Q: What does MACE-MPA-0 (machine-learned potential) give for Ag substituting for Sc in NiAs-type ScTe (P63/mmc) (1 in 18)?
A: The ΔE_sub is 1.66 eV.

Task: estimate the PET-OMat-S (machine-learned potential) result for Cd on the Sb site in CaFe4Sb12 skutterudite (1 in 24).
Answer: ΔE_sub 1.33 eV

Q: What does HSE give for C substituting for N in GaAlNSb (Cc) (1 in 8)?
A: The ΔE_sub is 2.34 eV.

Task: estimate the r2SCAN+SOC result for Cd substituting for Ag (4-fold site) in Ba2Ag3GaSn4 (P-4m2) (1 in 12) (remark: doubtful: it includes the strain energy of another functional's geometry).
Answer: ΔE_sub -0.23 eV